First-principles data

crystal	system	functional	remark	leading-edge position of the O K-edge XAS at σ_abs = 0.25 Mb [eV]	E_centroid (O K-edge XAS, 528–548 eV) [eV]	E_peak (O K-edge XAS, peak 1 of 3) [eV]	E_peak (O K-edge XAS, 2nd of 3 peaks) [eV]	O K-edge XANES peak position (peak 3 of 3) [eV]
a-GaZnO (Ga:Zn = 1:5)	O atom (neighbours Ga at 1.83 Å (which has 4 O), Zn at 1.93 Å (4 O), Zn at 1.94 Å (4 O)), defect-free, quenched sample 2, 1 eV broadening, energy scale calibrated to ZnO's measured peak	r2SCAN with a full core hole	such values missed their lab check; a learned potential made the glass	532.07	538.82	534.5	542.6	545.6